Calculated properties

Calculations on VTiO4 (R-3m) (lattice parameters set to TiZrO4 values) with BLYP yield a density of states within about 0.2 eV of the Fermi level of 0.593 states/eV per atom, a spin polarisation near the Fermi level of 99.95 % and a largest spin moment on one atom of 1.099 μB.